Calculated properties

r2SCAN+D3(BJ) run on In2BiSbTe6 (space group Cm) finished: minimum optical phonon frequency ω_min at the Γ point (imaginary modes negative) = 36.03 1/cm
r²SCAN run on K4IBrCl2F4 (space group Amm2), -1.5% biaxial strain in the (001) plane finished: minimum optical phonon frequency ω_min at the Γ point (imaginary modes negative) = 49.18 1/cm, average high-frequency dielectric constant = 2.535, mean long-wavelength refractive index = 1.592